ωB97M-V/C-PCM//B3LYP-D4 gives the reaction H2O2 + SiF2(OH)(NHSiH3) → SiH3(NH2) + SiF2(OH)(OOH) in aqueous solution (undissociated molecules at 1 mol/L in pure water, no explicit solvent) (remark: checked against only a few measurements) a free-energy change ΔG from reactants to products at 25 °C of -2.5 kJ/mol.